Calculated properties

| crystal | symmetry | theory | calculated lowest direct bandgap [eV] | calculated band-gap energy (incl. SOC) [eV] |
|---|---|---|---|---|
| SnSiO3 | P2/c | HSE | 3.45 | 3.44 |
| In2Ti2O7 | Fd-3m | HSE | 2.24 | 2.02 |